Calculated properties

compound, case, functional, remark, result
amorphous InGaO_x (In/Ga = 1/2), "O atom (neighbours Ga at 1.83 Å (which has 4 O), Ga at 1.86 Å (4 O), In at 2.17 Å (5 O); 2.64 Å from the defect) at an O vacancy (charge 0; the missing O was bonded to 2 In and 2 Ga; nearest metals Ga at 1.5 Å, In at 1.8 Å, In at 2.2 Å, Ga at 2.5 Å and Ga at 3.7 Å)", HSE06 on r2SCAN geometries, such values missed their lab check; a learned potential made the glass, ¹⁷O quadrupolar coupling constant C_Q 5.73 MHz; asymmetry parameter η of the electric field gradient tensor 0.36
"(001) facet of monoclinic-phase HfO2, fluorinated to 7.6 bridging F per nm²", "F atom (bonded to C, and to Hf of the surface) of intact adsorbed CHF3, adsorption density 0.95 nm⁻²", r2SCAN+rVV10, "one of several forms of this termination; the surface is metastable, as it has a lower form", F–C bond length 1.41 Å; d(F–Hf_surf) 2.39 Å; height above the topmost non-hydrogen atom of the adsorbate-free surface 1.1 Å
amorphous InGaZnO4 with a surface OH density of 6.9 nm⁻², "band of the bend of OH bonded to Ga and In (the lower in wavenumber of 2 such; one mode per cell) at the reacting site after the step O-H* + SiH3(NiPr2) → O-SiH3* + HNiPr2, 1.2 nm² surface cell", PBEsol, "not checked against measurements; one small patch, and a learned potential made the glass; the product may have lower forms; less sure, as it couples to atoms that were held; rough, from few k-points", IR band intensity per simulation cell (sum over both field directions parallel to the surface) 16 km/mol
"Si(100)-(2×1), with one Cl on each dimer atom", "etch step (*Si)2SiCl2 + Br(g) → (*Si)SiBrCl2 + *Si• (Br• breaking the Si-Si back bond; once the site has reacted with 1 Cl2), 1.18 nm² cell", r2SCAN+rVV10, this method missed its lab check on barriers; includes the strain of a crowded layer; semilocal DFT tends to lower or remove radicals' barriers; the path was followed in a higher electronic state, intrinsic activation energy (relative to the adsorbed reactant) 0.09 eV; activation energy of the reverse reaction 1.73 eV
amorphous In-Ga-Zn oxide (In:Ga:Zn = 1:2:1), "Ga atom (bonded to 4 O; 3.26 Å from the defect) at an O vacancy holding two H (charge +2; as one H on metal and a hydroxyl; the missing O was bonded to 1 In, 1 Ga and 1 Zn; nearest metals Zn at 1.9 Å, Ga at 2.1 Å, In at 2.9 Å, Ga at 3.3 Å and Ga at 3.3 Å)", r²SCAN, "not checked against measurements; a learned potential made the glass; without the cell's charged background, about 0.2 eV higher per unit of positive charge; with the core hole its sign may differ", initial-state Ga 1s core-level binding energy shift relative to the Ga average in the defect-free film -0.05 eV; initial-state gallium 1s core-electron binding energy minus that of the same atom without the defect -0.06 eV
gaseous GeH3Cl, name: chlorogermane, G0W0@ωB97X-D3(BJ)//ωB97X-D3(BJ), -, "negative of the energy of occupied level 1 relative to vacuum, counted from the highest, degenerate levels grouped 11.6 eV; negative of the energy of occupied level 2 relative to vacuum, counted from the highest, degenerate levels grouped 13.3 eV; negative of the energy of occupied level 3 relative to vacuum, counted from the highest, degenerate levels grouped 13.5 eV; negative of the energy of occupied level 4 relative to vacuum, counted from the highest, degenerate levels grouped 19.1 eV"
amorphous Ga-Zn oxide (Ga:Zn = 1:5), "O atom (bonded to 2 Ga and 2 Zn; 3.13 Å from the defect) at interstitial H (charge -1; as H on metal; nearest metals Zn at 1.6 Å, Ga at 2.6 Å, Zn at 2.7 Å, Zn at 3.0 Å and Ga at 3.0 Å)", r²SCAN, such values missed their lab check; a learned potential made the glass; usually not the lowest form at this charge; includes a lasting rearrangement of the glass, ¹⁷O quadrupolar coupling constant C_Q -2.00 MHz; asymmetry parameter η of the electric field gradient tensor 0.26
cubic boron arsenide, "sulfur dopant on an arsenic site, charge 0, 1 unpaired e⁻, defect conc. 1E20/cm³", r2SCAN + T-matrix and Boltzmann transport, this method missed its lab check; leaves out scattering by the defect's spin or reorientation, lattice thermal conductivity κL at 300 K in the mass-only approximation for defect scattering 271 W/m-K; phonon thermal conductivity at 300 K with defect-induced force-constant changes but no mass difference 174 W/m-K